DFT results

## Y4GeSe2 (Cmcm)
r²SCAN+rVV10 results
enthalpy of formation: -1.49 eV atom⁻¹